Simulation summary

When the aqueous equilibrium [CoCl4(H2O)2]⁻ ⇌ [CoCl4(OH)]²⁻ + H2O + H⁺ is calculated with PBE0-D3(BJ)/SMD//B3LYP-D4 with 12 explicit outer waters (remark: the same calculation in ωB97M-V/SMD missed its lab check; the method's mean absolute error on like measurements is 2.2 log units; a closed shell was kept, though an open one is lower), the pK_a at 25 °C is 1.0.
We ran RPBE on r2SCAN+rVV10 geometries on (0001)-oriented wurtzite Al0.67Sc0.33N between shorted (111)-oriented palladium electrodes (8 cation planes thick, ordered alloy with zigzag chains of the rarer cation, fcc Pd strained to fit the film, abrupt single-domain model) (remark: the same calculation in r2SCAN+rVV10 missed its lab check; includes any change in the interface's bonding) and found that its n-type Schottky barrier for P away from the electrode relative to P toward it is 0.25 eV.